First-principles data

| formula | space group | system | functional | remark | result |
|---|---|---|---|---|---|
| Mo4ReS8Se2 | Cm | sheet, 2 layers | r²SCAN+D3(BJ) | - | work function Φ 4.2 eV |
| ZrFe₅Ga₇ | #5 | neutral gallium vacancy (next to 4 Fe and 6 Ga), 26-atom supercell, elemental reference states | rMS-RPBEl | doubtful: it includes the strain energy of another functional's geometry | formation energy 1.5 eV |
| Rb2LiCrBr6 | P-3m1 | (10-10) surface, 12.6 Å film | PBEsol | - | IP 5.2 eV |
| Zn₂SiF₈ | #12 | (001) surface plane, film thickness 8.5 Å | mBEEF | - | IP 9.2 eV |
| BaSr3V2O8 | Amm2 | - | vdW-DF | - | DOS near E_F (about ±0.4 eV) 0.303 states/eV per atom; spin polarisation near the Fermi level 81.29 %; max. atomic spin moment m_s 0.840 μB |
| La₂AgZn₄Ge₃ | #115 | neutral zinc vacancy (site 3 of 3), 30-atom supercell, elemental reference states | HSE06 | doubtful: it includes the strain energy of another functional's geometry | formation energy 0.6 eV |
| CoPt3Ni3 | Cm | - | r2SCAN | - | DOS near E_F (about ±0.4 eV) 0.959 states/eV per atom; spin polarisation near the Fermi level -61.67 %; max. atomic spin moment m_s 2.114 μB |
| lithium niobate-type MgTiO₃ | - | - | rigid-ion Morse (force field) | - | lowest optical phonon frequency at Γ (imaginary shown as negative) 210.5 cm⁻¹ |